First-principles data

Mo(110) without adsorbates, one impact of a neutral 75 eV Ar atom, launched straight down at a 0 K slab, toward a spot 0.1 Å from the middle of the widest space between top atoms, on a line 1.56 Å from one top Mo and 1.72 Å from a second, depths counted down from the highest host atom, negative values lying above it by r²SCAN molecular dynamics (remark: one trajectory, not a mean) -> kinetic energy (KE) of the bombarding particle after 0.7 fs 75.03 eV, kinetic energy (KE) of the bombarding particle after 4.1 fs 74.98 eV, kinetic energy (KE) of the bombarding particle after 7.5 fs 74.61 eV, kinetic energy (KE) of the bombarding particle after 10.9 fs 73.41 eV, kinetic energy (KE) of the bombarding particle after 14.4 fs 69.44 eV, kinetic energy (KE) of the bombarding particle after 18.1 fs 58.49 eV